{"formula": "InGaZnO4 (amorphous, quench rate = 3 K/ps)", "case": "Ga atom (bonded to 4 O; 3.87 Å from the defect) (the higher in shift of 2 such) at an O vacancy holding one H (charge +1; as H on metal; the missing O was bonded to 2 In and 1 Zn; nearest metals Zn at 1.8 Å, In at 2.1 Å, In at 2.1 Å, Ga at 3.3 Å and Zn at 3.5 Å)", "xc": "r2SCAN", "remark": "not checked against measurements; a learned potential made the glass; without the cell's charged background, about 0.2 eV higher per unit of positive charge; with the core hole its sign may differ", "initial-state Ga 1s core-level binding energy shift relative to the Ga average in the defect-free film [eV]": 0.38, "initial-state chemical shift of the Ga 1s XPS binding energy from the same atom's defect-free value [eV]": 0.15}
{"formula": "a-Ga2O3", "case": "Ga atom (bonded to 4 O and 1 H; to 5 O without the defect; 2.04 Å from the defect) at an O vacancy holding one H (charge +1; as H on metal; the missing O was bonded to 3 Ga; nearest metals Ga at 1.7 Å, Ga at 2.0 Å, Ga at 2.0 Å, Ga at 2.9 Å and Ga at 3.1 Å)", "xc": "r2SCAN", "remark": "not checked against measurements; a learned potential made the glass; without the cell's charged background, about 0.2 eV higher per unit of positive charge; with the core hole its sign may differ", "initial-state Ga 1s core-level binding energy shift relative to the Ga average in the defect-free film [eV]": 0.47, "initial-state chemical shift of the Ga 1s XPS binding energy from the same atom's defect-free value [eV]": 0.56}